DFT results

| Crystal | Symmetry | Functional | Remark | Mixing energy relative to SiS2 and SiSe2 in the I-42d structure [meV/atom] |
|---|---|---|---|---|
| SiSeS | I212121 | LDA | - | 5.785 |
| monoclinic Si2SeS3 | C2, #5 | HSE06 | doubtful: it includes the strain energy of another functional's geometry | 5.309 |